First-principles data

Al(CH3)2 adsorbed on Al-terminated θ-CuAl2(001) precovered with 2.2 Me-amd per nm² (1.83 nm² cell, Me-amd: N,N'-dimethylacetamidinate) was studied in RPBE//rev-vdW-DF2 (remark: the same calculation in rev-vdW-DF2 missed its lab check on clean surfaces; the layer has a lower arrangement that the search missed), where its formation energy (against Al(s), CH4(g) and H2(g)) equals 1.64 eV. the wet-etch reaction in which HF in water breaks the Si-Si bond of silicon modeled as a SiH2(SiH3)-SiH3 cluster (6 further explicit waters, etchant at 1 mol/L, associative path) was studied in B3LYP-D4/C-PCM (remark: this method missed its lab check), where its Gibbs energy rise at 25 °C (between the two points that set ωB97M-V's barrier) equals 125.3 kJ/mol. An O atom (of a hydroxyl; neighbours Ga at 1.99 Å (which has 5 O), In at 2.25 Å (6 O), In at 2.28 Å (6 O); H at 1.008 Å; 1.01 Å from the defect) at interstitial H (charge +1; as a hydroxyl; nearest metals In at 2.6 Å, In at 2.6 Å, Ga at 2.6 Å, Ga at 2.7 Å and In at 3.0 Å) in amorphous In-Ga-Zn-O (In:Ga:Zn = 3:2:1) was studied in r2SCAN ΔSCF (remark: a learned potential made the glass; without the cell's charged background, about 0.2 eV higher per unit of positive charge), where its core-level O 1s binding-energy shift (relative to its element's mean in the defect-free film) equals 1.36 eV. Within ωB97M-V//ωB97X-D3(BJ), the reactant complex of the gas-phase abstraction Ta((CH3)3CN)(N(CH3)2)3 + CH3 → Ta(CH3C(CH2)(CH3)N)(N(CH3)2)3 + CH4 (doublet) (remark: not checked against measurements) is found to have an enthalpy at 298 K relative to the separated reactants of -5.0 kJ/mol. A Zn atom (neighbours O at 1.87, 1.89 and 1.90 Å; nearest metal Zn at 2.72 Å; 3.52 Å from the defect) at interstitial H (charge +1; as a hydroxyl; nearest metals Zn at 2.3 Å, Zn at 2.5 Å, In at 2.6 Å, In at 2.9 Å and Zn at 2.9 Å) in amorphous InZnO_x (In/Zn = 1/3) was studied in DFT-r2SCAN (remark: not checked against measurements; a learned potential made the glass; includes a lasting rearrangement of the glass; without the cell's charged background, about 0.2 eV higher per unit of positive charge; with the core hole its sign may differ), where its initial-state Zn 1s binding-energy shift (relative to its element's mean in the defect-free film) equals 0.88 eV and its initial-state Zn 1s binding-energy shift (relative to the same atom without the defect) equals 0.77 eV. missing O atom with 2 H atoms added, near the boundary of amorphous ZrO2 on amorphous SiO2 (1.2 Å into the amorphous ZrO2 from interface 1) was studied in TASK (remark: one site in one model; shallow levels aren't counted; the passivant doesn't stay bonded at the defect; the defect moves or rebonds away from this site; a nearby site is lower; a lower state of another sort isn't counted), where its stable charge with the Fermi level at the VBM of amorphous ZrO2 equals 4 e and its stable charge with the Fermi level at the CBM of amorphous ZrO2 equals 0.00 e. the abstraction reaction WOF4 + SiH3 → WOF3 + SiH3F in the gas phase was studied in transition-state theory with Eckart tunneling on r2SCAN-D4//ωB97X-D3(BJ) (remark: not checked against measurements; a lower saddle may exist; strong spin-orbit coupling is left out), where its log10 of the rate constant in cm³ molecule⁻¹ s⁻¹ (100 °C, high-pressure limit) equals -16.1, its log10 of the rate constant in cm³ molecule⁻¹ s⁻¹ (200 °C, high-pressure limit) equals -15.5, its log10 of the rate constant in cm³ molecule⁻¹ s⁻¹ (300 °C, high-pressure limit) equals -15.1 and its log10 of the rate constant in cm³ molecule⁻¹ s⁻¹ (400 °C, high-pressure limit) equals -14.7. A Ga atom (bonded to 4 O; 3.02 Å from the defect) at interstitial H (charge -1; as a hydroxyl; nearest metals Zn at 2.5 Å, Zn at 2.5 Å, Zn at 2.8 Å, Zn at 2.9 Å and Ga at 3.0 Å) in amorphous GaZnO_x (Ga/Zn = 1/5) was studied in DFT-r2SCAN (remark: such values missed their lab check; a learned potential made the glass; metals trap two of the electrons, and in HSE06 such forms are almost never as stable as charge +1; includes a lasting rearrangement of the glass), where its quadrupole coupling C_Q of ⁷¹Ga equals 17.7 MHz and its field-gradient asymmetry η equals 0.38. Within HSE06 (relaxed in HSE06), a substitutional H on an O site in amorphous indium tin oxide (In/Sn = 9/1) (remark: a learned potential made the glass; not checked against measurements; in r2SCAN it would probably ionise first at most sites) is found to have a standard deviation over sites of the lowest single-hop barrier (charge +1, from H on metal to a hydroxyl) of 0.25 eV and a standard deviation over sites of the lowest single-hop barrier (charge +1, H moves among the metals) of 0.67 eV. Within r2SCAN ΔSCF on r2SCAN+rVV10 geometries, a C atom (in C4H10O2Sb; bonded to 3 H and C; one of 2 alike) of the adsorbed product of the step O-H* + Sb(OEt)3 → O-Sb(OEt)2* + EtOH on hydroxylated α-Al2O3(0001) surface with 15.3 bridging OH groups per nm² (coverage 0.73 per nm²) (remark: not checked against measurements; the product may have lower forms) is found to have an initial-state part of the C 1s shift (relative to C bonded to 3 H and C in gaseous Sb(OEt)3) of -0.42 eV. Within PBE0-D3(BJ)//ωB97X-D3(BJ), the gas-phase dissociative electron attachment e⁻ + La(OH)(OEt)2 → La(OH)(OEt) + OEt⁻ (remark: not checked against measurements) is found to have a thermochemical threshold energy at 0 K of 2.92 eV. the oxygen vacancy near the interface between Al2O3 and In-terminated InP(001) (5.8 Å into the amorphous Al2O3 from interface 1, the upper cation-terminated (001) face of InP against Al2O3, at a site bonded to 3 Al, Fermi level at the VBM of InP, against O2 molecules) was studied in HISS (remark: one site in one model; a nearby site is lower; a lower state of another sort isn't counted; not converged with the cell's size; a lower structure may be missing; not checked against measurements), where its formation energy (charge +2) equals 1.93 eV.